{"compound": "alpha-LiNOSi", "system": "Cd_Li, substitution level 1/8", "method": "DFT-LDA", "remark": "doubtful", "total magnetization of the cell [μ_B]": 0.003, "maximum site-projected spin moment [μ_B]": 0.001}